Simulation summary

[r²SCAN+rVV10 on r²SCAN geometries] initially bare TiN(100), then modified (added F: 2.8 per nm²), recoil ejection of TiF from the surface, kick along the outward normal to the group TiF as a whole, which has 5 Ti-N bonds to the surface and whose Ti lies 1.82 Å below the highest atom, 0.71 nm² cell at 0 K (remark: not checked against measurements): E_removal (neutral TiF to infinite separation, unrelaxed) = 8.60 eV
[r²SCAN+rVV10 on r²SCAN geometries] Cl/Al(110) at a coverage of 4.4 atoms/nm², recoil ejection of Cl from the surface, T = 0 K, cell area A = 0.90 nm², outward recoil ⊥ surface, outermost Cl bound to 1 surface Al (remark: the same calculation in r2SCAN missed its lab check on differences between elements' cohesive energies): unrelaxed removal energy of neutral Cl (all atoms fixed) = 3.86 eV
[PBEsol on r²SCAN geometries] F/Cu(111) at a coverage of 6.1 atoms/nm², recoil ejection of F from the surface, outward normal impulse on an outermost fluorine atom bound to the surface via 3 copper neighbors, 0.66 nm² simulation cell at 0 K (remark: the same calculation in r2SCAN missed its lab check on differences between elements' cohesive energies): unrelaxed removal energy of neutral F (all atoms fixed) = 4.28 eV
[PBEsol on r²SCAN geometries] amorphous HfO₂ with 6.7 OH per nm², then with OH replaced by Cl at 5.0 per nm², recoil ejection of HfCl from the surface, outward normal recoil of the whole HfCl group, 3 Hf-O and 2 Hf-Cl bonds to the surface, Hf 2.36 Å below the highest atom, 1.19 nm² cell at 0 K (remark: not checked against measurements; a learned potential made the glass): E_removal (neutral HfCl to infinite separation, unrelaxed) = 18.92 eV
[HSE06 on r²SCAN geometries] bare buckled-dimer Si(100)-p(2×2) + Br (3.4 nm⁻²), recoil ejection of SiBr from the surface, COM kick to SiBr along the outward normal, 3 Si-Si bonds to slab, group's Si at depth 2.08 Å from topmost atom, A_cell = 1.18 nm², T = 0 K (remark: the same calculation in r2SCAN missed its lab check on differences between elements' cohesive energies): E_removal (neutral SiBr to infinite separation, unrelaxed) = 6.20 eV
[DFT (r2SCAN)] initially bare wurtzite ZnO(10-10), then modified (O replaced by 2 F: 6.0 per nm²), recoil ejection of ZnF from the surface, kick along the outward normal to the group ZnF as a whole with ligands that it shared with its neighbours, which has 1 Zn-O, 2 Zn-F and 1 F-Zn bonds to the surface and whose Zn lies 0.75 Å below the highest atom, 1.34 nm² cell at 0 K (remark: not checked against measurements): E_removal (neutral ZnF to infinite separation, unrelaxed) = 8.42 eV
[RPBE on r²SCAN geometries] Si0.5Ge0.5(100)-(2×1), with one H on each dimer atom, recoil ejection of SiH from the surface, kick along the outward normal to the group SiH as a whole, which has 2 Si-Ge and 1 Si-Si bonds to the surface and whose Si lies 1.50 Å below the highest atom, 1.22 nm² cell at 0 K (remark: not checked against measurements): E_removal (neutral SiH to infinite separation, unrelaxed) = 5.95 eV
[HSE06 on r²SCAN geometries] Si₃N₄ (β phase) (10-10), bare prior to replacing 2 N with 3 O (6.0 per square nanometre), recoil ejection of SiO3 from the surface, SiO₃ kicked as a unit along the outward surface normal, shared ligands included, bound by 1 Si-O and 3 O-Si bonds, Si 2.42 Å below the topmost atom, 1.32 nm² supercell, T = 0 K (remark: not checked against measurements): E_removal (neutral SiO₃ to infinite separation, unrelaxed) = 21.36 eV